When HgF (I4/mmm) is calculated with GGA-PBE, the formation enthalpy is -1.20 eV/atom. In the lab, it shows a formation enthalpy of -485 kJ/mol for Hg2F2 (298 K).